When Ba<sub>2</sub>Lu<sub>2</sub>CuAgS<sub>6</sub> in Amm2 is calculated with PBEsol, the average distance d<sub>avg</sub> from Ag to the 4 nearest atoms is 2.472 angstrom. When Au<sub>2</sub>CuAgS<sub>8</sub> in P2 is calculated with HSE06, the average distance d<sub>avg</sub> from Ag to the 4 nearest atoms is 2.552 angstrom and the average distance d<sub>avg</sub> from Cu to the 4 nearest atoms is 2.425 angstrom. When AuAgS<sub>4</sub> in P2/c is calculated with HSE06, the average distance d<sub>avg</sub> from Ag to the 4 nearest atoms is 2.627 angstrom. We ran HSE06 on Cu3AgHg2Si2S8 in P1 and found that its average distance d<sub>avg</sub> from Ag to the 4 nearest atoms is 2.526 angstrom. We ran r2SCAN on CuAgAl2STe3 in P1 and found that its average distance d<sub>avg</sub> from Ag to the 4 nearest atoms is 2.717 angstrom. We ran r2SCAN on YAgSe2 in P2/m and found that its average distance d<sub>avg</sub> from Ag to the 4 nearest atoms is 2.699 angstrom. We ran r2SCAN on CuAgSnS2Se in P21 and found that its average distance d<sub>avg</sub> from Ag to the 4 nearest atoms is 2.594 angstrom and its average distance d<sub>avg</sub> from Cu to the 4 nearest atoms is 2.330 angstrom. When Ag<sub>2</sub>Al<sub>2</sub>S<sub>3</sub>Te in C2 is calculated with r2SCAN, the average distance d<sub>avg</sub> from Ag to the 4 nearest atoms is 2.640 angstrom. When CuAgIn<sub>4</sub>Sb<sub>2</sub>Se<sub>4</sub> in C222 is calculated with r2SCAN, the average distance d<sub>avg</sub> from Ag to the 4 nearest atoms is 2.669 angstrom. We ran r2SCAN on Rb<sub>2</sub>CuAgHfTe<sub>4</sub> in C222 and found that its average distance d<sub>avg</sub> from Ag to the 4 nearest atoms is 2.837 angstrom. When Cu3AgBr2Cl6 in Cm is calculated with r²SCAN+D3(BJ), the average distance d<sub>avg</sub> from Ag to the 4 nearest atoms is 2.499 angstrom and the average distance d<sub>avg</sub> from Cu to the 4 nearest atoms is 2.310 angstrom. When Cu<sub>3</sub>AgIn<sub>4</sub>Te<sub>8</sub> in Cm is calculated with r2SCAN, the average distance d<sub>avg</sub> from Ag to the 4 nearest atoms is 2.770 angstrom and the average distance d<sub>avg</sub> from Cu to the 4 nearest atoms is 2.597 angstrom. When Cu<sub>5</sub>AgZnO<sub>8</sub> in Immm is calculated with r2SCAN, the average distance d<sub>avg</sub> from Ag to the 4 nearest atoms is 2.076 angstrom. We ran rev-vdW-DF2 on TlAg3Al2F10 in Pmm2 and found that its average distance d<sub>avg</sub> from Ag to the 4 nearest atoms is 2.434 angstrom. When Au<sub>2</sub>CuAgIn<sub>4</sub>Te<sub>8</sub> in Amm2 is calculated with r2SCAN, the average distance d<sub>avg</sub> from Ag to the 4 nearest atoms is 2.760 angstrom.